{"formula": "monoclinic PtNi3GeSi3", "sg": "Pm, monoclinic", "case": "+2% strain applied along the [100] axis", "xc": "r2SCAN", "cell volume per atom [A^3/atom]": 13}